| formula | space group | case | method | oxygen-17 hyperfine interaction tensor eigenvalue closest to zero [MHz] | intermediate-magnitude principal value of the ¹⁷O hyperfine tensor [MHz] | largest-magnitude principal value of the ¹⁷O hyperfine tensor [MHz] | core correction A1c to the ¹⁷O Fermi-contact hyperfine coupling [MHz] |
|---|---|---|---|---|---|---|---|
| α-quartz SiO2 | P3221 | P on O's site, charge 0, spin 1/2, about C1 symmetry, nucleus: O with 2 Si at 1.61 to 1.62 Å, 3.01 Å from the atom with the most spin | HSE06 hybrid DFT | -4.60 | -4.71 | -14.0 | 2.21 |